First-principles data

* Ge-backed O dangling bond (one Ge neighbour) near the GeO2/Ge(110) interface, 1.8 Å into the amorphous GeO2 from interface 1, total charge 0, reaction: O-H → bare O + H in a nearby bond: r2SCAN (remark: one path at one site in one model; not checked against measurements) Ea,fwd 2.86 eV, activation energy of the reverse reaction 0.83 eV, energy of the final state relative to the initial state 2.02 eV
* Si dangling bond with three Si back-bonds in the near-interface region of Si(001) covered by HfSiO4, 0.6 Å into the Si from interface 1, the upper (001) face of Si against HfSiO4, total charge 0, reaction: Si-H + HCl → Si-Cl + H2: HSE06 (remark: one path at one site in one model; not checked against measurements) Ea,fwd 0.45 eV, activation energy of the reverse reaction 1.20 eV, energy of the final state relative to the initial state -0.75 eV
* near-interface Si dangling bond with two O and one Si back-bonds at SiO2 on Si(111), 1.4 Å into the amorphous SiO2 from interface 1, total charge 0, reaction: Si-H + H′2 → Si-H′ + HH′: HISS (remark: one path at one site in one model; the same calculation in HSE06 missed its lab check) Ea,fwd 2.22 eV, activation energy of the reverse reaction 2.23 eV, energy of the final state relative to the initial state 0.00 eV
* oxygen vacancy near the Al2O3/Al0.25Ga0.75N(0001) interface, 1.1 Å into the amorphous Al2O3 from interface 2, the N face, (000-1), of Al0.25Ga0.75N against Al2O3, total charge +2, reaction: among the atoms of H in the O vacancy + H on a nearby anion, a step that breaks Al-O, Al-O, O-Al and O-H and forms O-H: HISS (remark: one path at one site in one model; a more direct path may be much lower; not checked against measurements) Ea,fwd 1.88 eV, activation energy of the reverse reaction 2.34 eV
* regular Si-Ge bond near the interface of SiO2 on Ge(001), 0.2 Å into the amorphous SiO2 from interface 2, total charge 0, reaction: Si-Ge + HF → Si-F + H-Ge: HISS (remark: one path at one site in one model; an end point may not be fully relaxed; more than one step, with one saddle converged; the path dips below its start; not checked against measurements) Ea,fwd 1.63 eV
* an N dangling bond (backed by two Ga and one Al) near the interface of SiO2 on the polar faces of Al0.25Ga0.75N, 0.8 Å into the Al0.25Ga0.75N from interface 2, the N face, (000-1), of Al0.25Ga0.75N against SiO2, total charge 0, reaction: N-H → bare N + H on a nearby anion: HSE06 (remark: one path at one site in one model; not checked against measurements) Ea,fwd 1.40 eV, activation energy of the reverse reaction 0.19 eV, energy of the final state relative to the initial state 1.21 eV
* regular silicon-silicon bond near the interface of SiO2 on Si0.75Ge0.25(001) biaxially strained to match silicon, 1.5 Å into the Si0.75Ge0.25 from interface 1, total charge 0, reaction: Si-Si + HF → Si-F + H-Si: HSE06 (remark: one path at one site in one model; more than one step, with one saddle converged; not checked against measurements) Ea,fwd 0.19 eV, activation energy of the reverse reaction 1.83 eV
* normal C-O bond close to the 4H-SiC(1-100)/SiO2 interface, 0.4 Å into the amorphous SiO2 from interface 1, total charge 0, reaction: C-O + H2 → C-H + H-O: r2SCAN (remark: one path at one site in one model; may include a change elsewhere in the stack; not checked against measurements) Ea,fwd 2.39 eV, activation energy of the reverse reaction 3.98 eV, energy of the final state relative to the initial state -1.58 eV
* Si dangling bond with two Si and one O back bonds near the Si(001)/Al2O3 interface, 0.6 Å into the Si from interface 1, the upper (001) face of Si against Al2O3, total charge 0, reaction: Si-H + NH3 → Si-NH2 + H2: HSE06 (remark: one path at one site in one model; the bonds that change differ from those named; not checked against measurements) Ea,fwd 1.05 eV
* V_O near the a-ZrO2/a-Al2O3 interface, 5.4 Å into the amorphous ZrO2 from interface 1, total charge 0, reaction: the O vacancy + H2 → 2 H on its cations: HISS (remark: one path at one site in one model; the start was held apart, and is no minimum; the H2 is bound to the site; a doubtful saddle; no saddle lies above both ends; the climb out of an intermediate well exceeds this barrier; more than one step, with one saddle converged; not checked against measurements) Ea,fwd 0.00 eV
* regular As-As bond near the Al2O3/As-terminated GaAs(001) interface, 1.0 Å into the GaAs from interface 1, the upper As-terminated (001) face of GaAs against Al2O3, total charge +1, reaction: among the atoms of As-H-As, a step that breaks As-As and As-H and forms As-As and As-H: HSE06 (remark: one path at one site in one model; a more direct path may be much lower; not checked against measurements) Ea,fwd 0.95 eV, activation energy of the reverse reaction 1.26 eV
* Ge dangling bond with three Ge back-bonds in the near-interface region of Ge(001) covered by HfO2, 0.7 Å into the Ge from interface 2, the lower (001) face of Ge against HfO2, total charge +1, reaction: Ge-H → bare Ge + H in a nearby bond: r2SCAN (remark: one path at one site in one model; an end point may not be fully relaxed; a carrier stays in the bands, so the reacting atoms have another charge; not checked against measurements) Ea,fwd 1.64 eV
* Si dangling-bond defect backed by Ge, O and Si, one each, near the interface of HfO2/SiO2 on Si0.5Ge0.5(001) strained to Si, 0.7 Å into the Si0.5Ge0.5 from interface 1, the upper (001) face of Si0.5Ge0.5 against SiO2, total charge 0, reaction: Si-H → H in one of that atom's back bonds: HISS (remark: one path at one site in one model; the same calculation in HSE06 missed its lab check) Ea,fwd 2.41 eV
* interfacial Ge dangling bond (Si₂Ge back-bonds) at SiO2 on unstrained Si0.5Ge0.5(001), 0.5 Å into the Si0.5Ge0.5 from interface 2, total charge 0, reaction: Ge-H → bare Ge + H in a nearby bond: HSE06 (remark: one path at one site in one model; more than one step, with one saddle converged; this method missed its lab check) Ea,fwd 2.26 eV
* Si dangling bond with three Si back-bonds in the near-interface region of Si(001) covered by HfO2, 0.7 Å into the Si from interface 2, the lower (001) face of Si against HfO2, total charge 0, reaction: Si-Cl + H2O → Si-OH + HCl: HSE06 (remark: one path at one site in one model; an end point may not be fully relaxed; not checked against measurements) Ea,fwd 0.93 eV
* near-interface Hf-O bond in amorphous HfO2 on 1L MoS2, 2.1 Å into the amorphous HfO2 from interface 1, total charge 0, reaction: Hf-O + HF → Hf-F + H-O: r2SCAN+rVV10 (remark: one path at one site in one model; the start was held apart, and is no minimum; a doubtful saddle; no saddle lies above both ends; not checked against measurements) Ea,fwd 0.00 eV
* near-interface N-Si2 dangling bond in the Si3N4/Si(001) system, 3.0 Å into the amorphous Si3N4 from interface 1, total charge 0, reaction: N-H → bare N + H on a nearby anion: HISS (remark: one path at one site in one model; not checked against measurements) Ea,fwd 2.15 eV, activation energy of the reverse reaction 1.21 eV, energy of the final state relative to the initial state 0.94 eV
* O vacancy near the o-HfO2(100)/a-SiO2 interface, 1.8 Å into the orthorhombic HfO2 from interface 1, total charge +1, reaction: H in the O vacancy → the vacancy + H on a nearby anion: r2SCAN (remark: one path at one site in one model; not checked against measurements) Ea,fwd 3.15 eV, activation energy of the reverse reaction 0.24 eV, energy of the final state relative to the initial state 2.91 eV
* Ga DB backed by three N atoms near the interface of SiO2 with the polar faces of GaN, 0.7 Å into the GaN from interface 1, the Ga face, (0001), of GaN against SiO2, total charge 0, reaction: among the atoms of Ga-F + H2O, a step that breaks Ga-F, Ga-O and Ga-O and forms Ga-O, Ga-O and Ga-F: HSE06 (remark: one path at one site in one model; a more direct path may be much lower; not checked against measurements) Ea,fwd 0.23 eV, activation energy of the reverse reaction 1.70 eV
* V_O centre in the near-interface region of the Al2O3/4H-SiC(0001) system, 3.4 Å into the amorphous Al2O3 from interface 1, the Si face, (0001), of 4H-SiC against Al2O3, total charge +1, reaction: H in the O vacancy → the vacancy + H on a nearby anion: HSE06 (remark: one path at one site in one model; may include a change elsewhere in the stack; more than one step, with one saddle converged; not checked against measurements) Ea,fwd 2.85 eV
* an O vacancy near the interface of amorphous SiO2 on β-Ga2O3(-201), 1.0 Å into the β-Ga2O3 from interface 1, total charge +2, reaction: H in the O vacancy + H on a nearby anion → the vacancy + H2: HISS (remark: one path at one site in one model; not checked against measurements) Ea,fwd 1.70 eV, activation energy of the reverse reaction 1.48 eV, energy of the final state relative to the initial state 0.22 eV
* O vacancy near the a-SiO2/monolayer-MoS2 interface, 3.2 Å into the amorphous SiO2 from interface 1, total charge +1, reaction: Si-H-Si → Si-Si + H on a nearby anion: HISS (remark: one path at one site in one model; not checked against measurements) Ea,fwd 2.39 eV
* O dangling bond (backed by two Hf) near the interface of amorphous HfO2 on monolayer WSe2, 1.5 Å into the amorphous HfO2 from interface 1, total charge 0, reaction: O-H + H′2 → O-H′ + HH′: RPBE (remark: one path at one site in one model; HSE06 and r2SCAN have different tops; not checked against measurements) Ea,fwd 3.51 eV, activation energy of the reverse reaction 3.46 eV
* a regular As-As bond near the interface of Al2O3 on As-terminated In0.5Ga0.5As(001), 1.2 Å into the In0.5Ga0.5As from interface 2, the lower As-terminated (001) face of In0.5Ga0.5As against Al2O3, total charge 0, reaction: among the atoms of As-As + HF, a step that breaks As-H, As-As and Al-F and forms As-As, As-H, Al-O, Al-F, O-Al and Al-F: r2SCAN (remark: one path at one site in one model; a more direct path may be much lower; not checked against measurements) Ea,fwd 1.21 eV, activation energy of the reverse reaction 2.15 eV